Crystal	Symmetry	Case	Method	CBM depth below vacuum [eV]
ordered GaP0.5As0.5	P3m1	(11-20) surface, film 7.9 angstroms in thickness	HSE06@PBE	3.55